crystal & theory & remark & bond cleavage energy at 0 K [eV] \\
\hline
Cl atom loss from gaseous CoCl$_2$(AsH$_3$) to form CoCl(AsH$_3$) & PBE0-D3(BJ)//ωB97X-D3(BJ) & not checked against measurements & 3.60 \\